First-principles data

4H-SiC (P63mc), Ca on Si's site, 4H polytype, quasi-cubic (k) Si site, charge -2, no free-carrier scattering, 1e20 defects/cm³ | PBEsol (partly with r2SCAN force constants) + T-matrix and Boltzmann transport (remark: the same calculation in r2SCAN missed its lab check on dopants that give free carriers; the defect's scattering is probably a little low; from a small supercell, whose images affect the defect strongly) | lattice thermal conductivity at 300 K (perpendicular to c) 181 W/(m K) | lattice thermal conductivity at 300 K (along c) 157 W/(m K)